We ran r²SCAN+rVV10 on KHgSb (potassium mercury antimonide) in P63/mmc and found that its sunlight absorbed by an opaque piece is 63 %, its daylight through a 10 nm film is 31 %, its width of hyperbolic range is 0.00 eV and its mean interband ε2 from 800 to 2500 nm is 8.3. When Ba2Pd6GaAs (barium palladium gallium arsenide) in R-3m is calculated with DFT-r2SCAN, the sunlight absorbed by an opaque piece is 48 %, the daylight through a 10 nm film is 27 %, the width of hyperbolic range is 0.00 eV and the mean interband ε2 from 800 to 2500 nm is 28. We ran r²SCAN+rVV10 on Ag3Sc3TiTe8 in R-3m and found that its sunlight absorbed by an opaque piece is 63 %, its daylight through a 10 nm film is 43 %, its width of hyperbolic range is 0.00 eV and its mean interband ε2 from 800 to 2500 nm is 7.3. When Ba2CaTe2 (barium calcium telluride) in P4/mbm is calculated with r²SCAN+rVV10, the sunlight absorbed by an opaque piece is 72 %, the daylight through a 10 nm film is 71 %, the width of hyperbolic range is 0.00 eV and the mean interband ε2 from 800 to 2500 nm is 9.3. We ran DFT-r2SCAN on SrBiO3 (strontium bismuth oxide) in R-3 and found that its sunlight absorbed by an opaque piece is 81 %, its daylight through a 10 nm film is 89 %, its width of hyperbolic range is 0.47 eV and its mean interband ε2 from 800 to 2500 nm is 3.2. When Y6PtTe5 (yttrium platinum telluride) in C2/m is calculated with r²SCAN+rVV10, the sunlight absorbed by an opaque piece is 65 %, the daylight through a 10 nm film is 57 %, the width of hyperbolic range is 0.00 eV and the mean interband ε2 from 800 to 2500 nm is 16. We ran DFT-r2SCAN on RaMgSi in P4/nmm and found that its sunlight absorbed by an opaque piece is 55 %, its daylight through a 10 nm film is 21 %, its width of hyperbolic range is 0.00 eV and its mean interband ε2 from 800 to 2500 nm is 4.8. We ran DFT-r2SCAN on RhNb3S6 (rhodium niobium sulfide) in P6322 and found that its sunlight absorbed by an opaque piece is 59 %, its daylight through a 10 nm film is 39 %, its width of hyperbolic range is 0.00 eV and its mean interband ε2 from 800 to 2500 nm is 16. We ran DFT-r2SCAN on Ba2AuGeSi2 in Fmmm and found that its sunlight absorbed by an opaque piece is 57 %, its daylight through a 10 nm film is 32 %, its width of hyperbolic range is 0.00 eV and its mean interband ε2 from 800 to 2500 nm is 18. We ran r²SCAN+rVV10 on Sb2Se in P21/m and found that its sunlight absorbed by an opaque piece is 48 %, its daylight through a 10 nm film is 16 %, its width of hyperbolic range is 0.00 eV and its mean interband ε2 from 800 to 2500 nm is 18. We ran DFT-r2SCAN on LiCeCu2P2 (lithium cerium copper phosphide) in P-3m1 and found that its sunlight absorbed by an opaque piece is 55 %, its daylight through a 10 nm film is 27 %, its width of hyperbolic range is 0.00 eV and its mean interband ε2 from 800 to 2500 nm is 9.2. We ran DFT-r2SCAN on Rh3SnB in P4/mbm and found that its sunlight absorbed by an opaque piece is 45 %, its daylight through a 10 nm film is 19 %, its width of hyperbolic range is 0.00 eV and its mean interband ε2 from 800 to 2500 nm is 30. We ran r²SCAN+rVV10 on CaAc2InN (calcium actinium indium nitride) in P4/mmm and found that its sunlight absorbed by an opaque piece is 54 %, its daylight through a 10 nm film is 30 %, its width of hyperbolic range is 0.00 eV and its mean interband ε2 from 800 to 2500 nm is 20. We ran DFT-r2SCAN on SrFe2C2 (strontium iron carbide) in I4/mmm and found that its sunlight absorbed by an opaque piece is 55 %, its daylight through a 10 nm film is 40 %, its width of hyperbolic range is 0.00 eV and its mean interband ε2 from 800 to 2500 nm is 27. We ran DFT-r2SCAN on Ca3Au2Zn2P4 (calcium gold zinc phosphide) in P-3m1 and found that its sunlight absorbed by an opaque piece is 65 %, its daylight through a 10 nm film is 34 %, its width of hyperbolic range is 0.00 eV and its mean interband ε2 from 800 to 2500 nm is 4.7. When LiCrAsO in Pmma is calculated with DFT-r2SCAN, the sunlight absorbed by an opaque piece is 66 %, the daylight through a 10 nm film is 48 %, the width of hyperbolic range is 0.00 eV and the mean interband ε2 from 800 to 2500 nm is 9.2. When Y4Ge3 (yttrium germanide) in I-43d is calculated with DFT-r2SCAN, the sunlight absorbed by an opaque piece is 51 %, the daylight through a 10 nm film is 30 % and the mean interband ε2 from 800 to 2500 nm is 24. When ScIr3Ge7 in R-3c is calculated with DFT-r2SCAN, the sunlight absorbed by an opaque piece is 48 %, the daylight through a 10 nm film is 18 %, the width of hyperbolic range is 0.00 eV and the mean interband ε2 from 800 to 2500 nm is 19. When La5Sn3As in P63/mcm is calculated with DFT-r2SCAN, the sunlight absorbed by an opaque piece is 54 %, the daylight through a 10 nm film is 28 %, the width of hyperbolic range is 0.00 eV and the mean interband ε2 from 800 to 2500 nm is 22. We ran r²SCAN+rVV10 on Ba2AgAuBi2 in P-6m2 and found that its sunlight absorbed by an opaque piece is 55 %, its daylight through a 10 nm film is 22 %, its width of hyperbolic range is 0.00 eV and its mean interband ε2 from 800 to 2500 nm is 8.7. We ran DFT-r2SCAN on TiVPtZn in F-43m and found that its sunlight absorbed by an opaque piece is 44 %, its daylight through a 10 nm film is 11 % and its mean interband ε2 from 800 to 2500 nm is 8.0. We ran DFT-r2SCAN on LaAg5Se4 (lanthanum silver selenide) in Immm and found that its sunlight absorbed by an opaque piece is 71 %, its daylight through a 10 nm film is 58 %, its width of hyperbolic range is 0.00 eV and its mean interband ε2 from 800 to 2500 nm is 2.6. We ran r²SCAN+rVV10 on laitakarite (Bi4Se3) in R-3m and found that its sunlight absorbed by an opaque piece is 48 %, its daylight through a 10 nm film is 17 %, its width of hyperbolic range is 0.00 eV and its mean interband ε2 from 800 to 2500 nm is 23. We ran DFT-r2SCAN on CdPd3O4 (cadmium palladium oxide) in Pm-3n and found that its sunlight absorbed by an opaque piece is 61 %, its daylight through a 10 nm film is 42 % and its mean interband ε2 from 800 to 2500 nm is 10.